V5Cr4Zn (P4/mmm), (110) surface, 4.1 Å film / HISS (remark: doubtful: it includes the strain energy of another functional's geometry) / surface energy: 2.97 J/m2
LaAu2 (No. 74), (110)-oriented surface, 5.9 Å film / hybrid DFT (HSE06) (remark: doubtful: it includes the strain energy of another functional's geometry) / surface energy: 0.97 J/m2
InSn (No. 187), (11-20)-oriented surface, 19.4 Å film / DFT (PBEsol) (remark: doubtful: the cells may differ in a second way, such as a distortion that only some of them made, so their differences needn't come from the stated change) / surface energy: 0.57 J/m2
cubic MgO2, (110)-oriented surface, 6.8 Å film / DFT (PBEsol) / surface energy: 1.82 J/m2
CdZn2S3 (No. 160), (11-20)-oriented surface, 7.8 Å film / hybrid DFT (HSE06) / surface energy: 0.36 J/m2
Ca2GeP2 (Cmc21), (100) surface, 7.6 Å film / DFT (r2SCAN) / surface energy: 0.80 J/m2
BaSrF2 (R-3m), (11-20) surface, 8.8 Å film / hybrid DFT (HSE06) (remark: doubtful: it includes the strain energy of another functional's geometry) / surface energy: 0.35 J/m2
Mn2Ga2Si (P-3m1), (10-10) surface, 10.4 Å film / vdW-DF-cx (remark: doubtful: it includes the strain energy of another functional's geometry) / surface energy: 2.05 J/m2
CdInPSe (No. 160), (11-20)-oriented surface, 6.3 Å film / MACE-MPA-0 (machine-learned potential) / surface energy: 0.42 J/m2
filled beta-Mn-type Mo3Pd2N, (001)-oriented surface, 5.1 Å film / HSE03 (remark: doubtful: it includes the strain energy of another functional's geometry) / surface energy: 2.77 J/m2
Sc2HfGe2 (No. 127), (100)-oriented surface, 7.1 Å film / r2SCAN+SOC (remark: doubtful: it includes the strain energy of another functional's geometry) / surface energy: 1.94 J/m2
Ni3Sn2 (No. 166), (10-11)-oriented surface, 8.8 Å film / r2SCAN+rVV10 (remark: doubtful: it includes the strain energy of another functional's geometry) / surface energy: 1.47 J/m2
YTlGeBr6 (P312), (11-20) surface, 14.4 Å film / PET-OMat-S (machine-learned potential) / surface energy: 0.13 J/m2
TiPd4Ni3Ge4 (No. 111), (001)-oriented surface, 6.4 Å film / DFT (PBEsol) / surface energy: 0.92 J/m2
Sc3NiAu2 (P-3m1), (10-10) surface, 4.0 Å film / hybrid DFT (HSE06) (remark: doubtful: it includes the strain energy of another functional's geometry) / surface energy: 1.33 J/m2
Fe2Co2Ni (No. 160), (11-20)-oriented surface, 6.2 Å film / HSE12s (remark: doubtful: it includes the strain energy of another functional's geometry) / surface energy: 1.54 J/m2
Ba2SiO4 (No. 11), (010)-oriented surface, 11.4 Å film / DFT (PBEsol) / surface energy: 0.57 J/m2
CoCu2Al8 (No. 12), (001)-oriented surface, 14.9 Å film / hybrid DFT (HSE06) (remark: doubtful: it includes the strain energy of another functional's geometry) / surface energy: 1.13 J/m2
WMoC (No. 164), (10-10)-oriented surface, 10.5 Å film / DFT-LDA (remark: doubtful: it includes the strain energy of another functional's geometry) / surface energy: 3.51 J/m2
BaZn2InSn (No. 129), (100)-oriented surface, 7.0 Å film / HISS (remark: doubtful: it includes the strain energy of another functional's geometry) / surface energy: 0.76 J/m2
Cu2Al (No. 164), (11-20)-oriented surface, 8.2 Å film / EAM (force field) / surface energy: 1.29 J/m2
Y5SnSe4 (No. 87), (100)-oriented surface, 4.6 Å film / hybrid DFT (HSE06) (remark: doubtful: it includes the strain energy of another functional's geometry) / surface energy: 0.84 J/m2
Nb4GaC2P (No. 187), (11-20)-oriented surface, 4.8 Å film / DFT (PBEsol) / surface energy: 2.67 J/m2
RbTlAu2I4 (No. 23), (010)-oriented surface, 4.3 Å film / DFT (PBEsol) / surface energy: 0.11 J/m2
Sc4AsSe4 (No. 87), (001)-oriented surface, 5.4 Å film / BEEF-vdW (remark: doubtful: it includes the strain energy of another functional's geometry) / surface energy: 0.39 J/m2
WPd4 (No. 87), (001)-oriented surface, 5.7 Å film / DFT (r2SCAN) / surface energy: 2.25 J/m2
BaIr2Sn2 (No. 70), (010)-oriented surface, 11.5 Å film / PET-OMAD-S (machine-learned potential) / surface energy: 1.08 J/m2
Cu2InAlSe4 (I-42m), (100) surface, 5.7 Å film / DFT (r2SCAN) (remark: doubtful: it includes the strain energy of another functional's geometry) / surface energy: 0.69 J/m2
Mg7In2Ga2 (No. 12), (100)-oriented surface, 3.4 Å film / DFT (PBEsol) / surface energy: 0.84 J/m2
Ti2CuH2 (No. 139), (100)-oriented surface, 6.2 Å film / hybrid DFT (HSE06) (remark: doubtful: it includes the strain energy of another functional's geometry) / surface energy: 1.80 J/m2
CaBe2Ge2-type CeNi2As2, (100)-oriented surface, 4.2 Å film / optPBE-vdW (remark: doubtful: it includes the strain energy of another functional's geometry) / surface energy: 0.96 J/m2
Mg4CuGa (No. 15), (001)-oriented surface, 7.2 Å film / SG4 (remark: doubtful: it includes the strain energy of another functional's geometry) / surface energy: 1.02 J/m2